DFT results

Formula; Space group; Functional; Result
Ta6ReTc; I4/mmm; r²SCAN; "5d-projected electron count per Ta site in the occupied bands 4.0; occupied Ta 5d band center relative to the Fermi level -2.12 eV; 5d-projected electron count per Re site in the occupied bands 6.0; occupied Re 5d band center relative to the Fermi level -2.58 eV; 4d-projected electron count per Tc site in the occupied bands 6.1; occupied Tc 4d band center relative to the Fermi level -2.47 eV"
ZrTi2GaC; P4/mmm; r²SCAN; electronic density of states at the Fermi level N(E_F) 0.44 per eV per atom
Pd3Ag2Al; Cmmm; r²SCAN; cell volume per atom 15 Å³/atom
C14H14BrNO4; P21; r²SCAN+rVV10; "distance between the nearest carbon and hydrogen atoms 1.08 Å; distance between the nearest carbon and oxygen atoms 1.22 Å; distance between the nearest oxygen and nitrogen atoms 1.22 Å; NN C–C separation 1.38 Å; distance between the nearest carbon and bromine atoms 1.90 Å"